Task: estimate the PBE0-D3(BJ)//ωB97X-D3(BJ) result for the gas-phase conversion of Ga(CH3)3 to Ga(HCOO)(CH3)2 via protonolysis by HCOOH with release of CH4.
Answer: reaction enthalpy at 298 K -150.9 kJ/mol

Task: estimate the HSE06 (relaxed in HSE06) result for nitrogen incorporated in place of oxygen in an amorphous oxide of In, Ga and Zn in the atomic ratio 2:1:2 (oxygen site, original nearest neighbors: Zn 1.96 Å, In 2.10 Å, In 2.18 Å, In 2.33 Å) (remark: a learned potential made the glass; not checked against measurements, and a related check on crystals missed; the RPA puts such levels lower in energy; one site in one model; may include the glass's own relaxation; includes a lasting rearrangement of the glass).
Answer: transition level below conduction band (+1/-1) 0.32 eV